First-principles data

At the r2SCAN+D4 level, the (11-20) face of Na3I2Br in P-6m2 (film 8.6 angstroms in thickness) shows a calculated Eg of 4.4 eV.